* tetragonal RuO$_{2}$ (ruthenia) in P4$_{2}$/mnm, substitutional bromine on the oxygen site, 1 in 16: hybrid DFT (HSE06) substitution energy 4.02 eV
* beta-plumbous oxide in Pbcm, substitutional silicon on the lead site, 1 in 16: BEEF-vdW (remark: doubtful: it includes the strain energy of another functional's geometry) substitution energy -1.08 eV
* rhombohedral Cd1 Mg2 Te4 Zn1 in R3m, (11$\bar{2}$0)-oriented surface, 4.5 Å film: hybrid DFT (HSE06) theoretical band gap 3.29 eV
* orthorhombic Al1 Ir1 Mo5 Ru1 in Pmm2, neutral iridium-on-ruthenium antisite, 32-atom cell, from the pure elements: DFT (PBEsol) formation energy -0.10 eV
* tetragonal Al2 Mo1 Rh3 in P4/mmm, (110)-oriented surface, 4.0 Å film: vdW-DF-cx (remark: doubtful: it includes the strain energy of another functional's geometry) surface energy 2.72 J/m2
* tetragonal Cs1 H4 K1 Pd1 in I$\bar{4}$m2, substitutional barium on the cesium site, 1 in 4: r2SCAN+D3(BJ) substitution energy -0.78 eV
* Y8GaSb3Te4 in R-3m: DFT (r2SCAN) density of states within about 0.4 eV of the Fermi level 0.280 states/eV per atom
* tetragonal As5 B1 Ga2 In2 in I$\bar{4}$m2, (100)-oriented surface, 5.9 Å film: HISS (remark: doubtful: it includes the strain energy of another functional's geometry) surface energy 0.71 J/m2
* monoclinic O8 Si1 Ti3 in Pm, neutral oxygen-site vacancy (site 5 of 8), 24-atom cell, from the pure elements: MACE-MPA-0 (machine-learned potential) formation energy 5.09 eV
* In3Al2P3Sb2 in Cm, (010) surface, 6.3 Å film: hybrid DFT (HSE06) electron affinity 4.55 eV
* hexagonal Ba4 Cu1 Ir1 Zn2 in P$\bar{6}$m2, (11$\bar{2}$0)-oriented surface, 4.4 Å film: hybrid DFT (HSE06) (remark: doubtful: it includes the strain energy of another functional's geometry) surface energy 0.41 J/m2
* tetragonal Ag1 Cu2 Pt1 in I4/mmm, (100)-oriented surface, 6.0 Å film: HSE03 work function 4.76 eV